MgNi3O4 (#166)
functional: rigid-ion Morse (force field)
volume: 9.3 Å³/atom

ordered W0.75Mo0.25Si2 (#12), P = 2.5 GPa
functional: PET-OMat-S (machine-learned potential)
volume: 13.5 Å³/atom

Nb4Ta2C3 (C2/m)
functional: PBE
volume: 14.1 Å³/atom

TaMoS2Se2 (#156), +3% isotropic strain within the (0001) plane
functional: PBE+D3(BJ)
volume: 20.3 Å³/atom